Computed values

MgMnGa<sub>2</sub>O<sub>6</sub> in R3 by r2SCAN+U and HSE06 → ε(0) 13
MgTiIrAl in F-43m by r2SCAN → ε(0) 36
BaFeF<sub>4</sub> in Cmc2<sub>1</sub> by PBEsol+U → ε(0) 12
Zn<sub>3</sub>BeO<sub>4</sub> in I-42m by r2SCAN → ε(0) 9
Sr<sub>3</sub>Te<sub>4</sub>O<sub>11</sub> in P-1 by r2SCAN → ε(0) 15
NASICON-type SrTi<sub>4</sub>(PO<sub>4</sub>)<sub>6</sub> by r2SCAN → ε(0) 16
Cr<sub>4</sub>OF<sub>11</sub> in P1 by r2SCAN+U and HSE06 → ε(0) 6
Cu<sub>2</sub>MgSnS<sub>4</sub> in I-42m by r2SCAN → ε(0) 10